formula, space group, method, mean Bader basin volume (C) [Å³], mean Bader basin volume (H) [Å³], mean Bader basin volume (O) [Å³], mean Bader basin volume (N) [Å³]
C8H12N2O5, "P-1, no. 2", r2SCAN+rVV10, 6.8, 5.5, 16.2, 13.2